DFT results

WTi3O8 in Cm, -2.4% biaxial strain in the (001) plane by r²SCAN (remark: doubtful: the cell's symmetry or starting geometry may have kept it from a lower structure) => average volume per atom 11.4 Å^3/atom